| compound | symmetry | system | method | remark | result |
|---|---|---|---|---|---|
| CsCl-type LiAu | Pm-3m | - | DFT-PBE | doubtful | mean Fermi velocity 9.560 10⁵ m/s |
| InCuPd | P3m1 | - | DFT-PBE | doubtful | mean Fermi velocity 8.393 10⁵ m/s |
| Li2CdPd | Fm-3m | - | DFT (r2SCAN) | doubtful | mean Fermi velocity 9.176 10⁵ m/s |
| rock-salt ZrO | - | - | revPBE | doubtful | mean Fermi velocity 6.498 10⁵ m/s |
| SnNiCoSi | P4mm | -1% biaxial strain in the (001) plane | DFT (r2SCAN) | - | mean Fermi velocity 3.603 10⁵ m/s; energy relative to the unstrained cell 1.689 meV/atom; mean in-plane stress, positive in tension -1.605 GPa |
| ordered W₀.₅Mo₀.₅N | P3m1 | -3% biaxial strain in the (10-10) plane | DFT (r2SCAN) | doubtful: the k-mesh, or the interpolation on it, may be too coarse | mean Fermi velocity 3.475 10⁵ m/s |
| hcp Au | P63/mmc | +0.8% biaxial strain in the (11-20) plane | DFT-PBE | - | mean Fermi velocity 12.67 10⁵ m/s; mean in-plane stress, positive in tension -0.400 GPa |
| BiSnCuCo | P3m1 | - | DFT-PBE | doubtful | mean Fermi velocity 4.583 10⁵ m/s |
| ordered Sn₀.₅Ge₀.₅ | P6₃/mmc | - | PBE+D3(BJ) | doubtful | mean Fermi velocity 10.31 10⁵ m/s |
| ordered TiSi₀.₅Ge₀.₅ | P6̄m2 | - | DFT-PBEsol | - | mean Fermi velocity 3.059 10⁵ m/s |
| CdPbSTe | Pmm2 | - | DFT-PBEsol | - | mean Fermi velocity 5.736 10⁵ m/s |
| alpha-Ta₂C | P3̄m1 | +1% biaxial strain in the (0001) plane | DFT-PBEsol | doubtful | mean Fermi velocity 4.009 10⁵ m/s |
| L12 Ni₃Ge | - | - | DFT-PBE | - | mean Fermi velocity 1.567 10⁵ m/s |
| MoHfN₂ | P3̄m1 | - | DFT-PBEsol | - | mean Fermi velocity 3.837 10⁵ m/s |
| ordered Hf₀.₅Ti₀.₅Si | Cmmm | - | DFT-PBE | doubtful | mean Fermi velocity 3.777 10⁵ m/s |
| Bi₂GaTl | P4/mmm | - | DFT-PBE | doubtful | mean Fermi velocity 6.068 10⁵ m/s |